compound; symmetry; functional; theoretical density [g/cm^3]; formation energy with respect to competing phases [meV atom⁻¹]; cohesive energy [eV atom⁻¹]; density of states at the Fermi level [per eV per atom]
Ac3V2N6; No. 139; r2SCAN; 8.75; -39; 5.84; 0.23